Calculated properties

When LiErO2 in P21/c is calculated with r2SCAN, the energy separation between the two highest valence bands is 0.00 eV.
We ran r²SCAN+rVV10 on rhombohedral TlDyIn2Cl6 in #146 and found that its energy separation between the two highest valence bands is 0.30 eV.
We ran r2SCAN on BaBiO2F in P21/m and found that its energy separation between the two highest valence bands is 0.64 eV.
When orthorhombic KTl2Cl3 in #71 is calculated with r²SCAN+rVV10, the energy separation between the two highest valence bands is 0.37 eV.
When orthorhombic Bi3InTe6 in #36 is calculated with r²SCAN+rVV10, the energy separation between the two highest valence bands is 0.01 eV.
We ran r2SCAN on triclinic Li7SbO6 in #1 and found that its energy separation between the two highest valence bands is 0.07 eV.
We ran r²SCAN+rVV10 on C28H22N2O18Sm2 in P-1 and found that its energy separation between the two highest valence bands is 0.16 eV.
When rhombohedral TlAg2SbCl6 in #148 is calculated with r²SCAN+rVV10, the energy separation between the two highest valence bands is 0.46 eV.
When monoclinic C6H4N2O2S3 in #14 is calculated with r²SCAN+rVV10, the energy separation between the two highest valence bands is 0.00 eV.
We ran r2SCAN on rhombohedral Sr2Mg(BO3)2 in #166 and found that its energy separation between the two highest valence bands is 0.22 eV.
When rhombohedral YIn2GaBr6 in #146 is calculated with r²SCAN+rVV10, the energy separation between the two highest valence bands is 0.17 eV.
We ran r2SCAN on SrC2-II in C2/c and found that its energy separation between the two highest valence bands is 0.00 eV.